Task: estimate the PBEsol on HSE06 geometries result for Be on Al's site next to Ti on Al's site in wurtzite AlN in P63mc (charge +1, spin 1/2, about Cs symmetry, nucleus: N with 4 Al at 1.89 Å, 2.89 Å from the atom with the most spin).
Answer: ¹⁴N isotropic hyperfine coupling constant 2.36 MHz, ¹⁴N dipolar HFCC A_dip (A∥ = A_iso + 2A_dip) 3.17 MHz, ¹⁴N nuclear quadrupole coupling constant 0.34 MHz and integrated spin magnetization in the atom's Voronoi volume 0.059 electrons